DFT results

crystal, space group, method, surface formation energy [J/m2]
tetragonal BaAg₂Sn₂ (112), I4/mmm, PBE, 0.6